Simulation summary

* ordered Zr₀.₅Ti₀.₅Te₂ (P2/m): HISS electronic density of states near the Fermi level (within about 0.4 eV) 0.193 states/eV per atom
* Zn₃Ni₂Zr (P6/mmm): r²SCAN electronic density of states near the Fermi level (within about 0.4 eV) 0.547 states/eV per atom
* Sn₃Pd₂ (P6₃/mmc): mBEEF electronic density of states near the Fermi level (within about 0.4 eV) 0.323 states/eV per atom
* D019 PtCo₃ (P6₃/mmc), neutral Pt monovacancy, 24-atom simulation cell: r²SCAN electronic density of states near the Fermi level (within about 0.4 eV) 0.695 states/eV per atom, spin polarization near the Fermi level -63.22 %, cell spin magnetic moment 36.44 Bohr magnetons, highest spin magnetic moment among all atomic sites 2.069 Bohr magnetons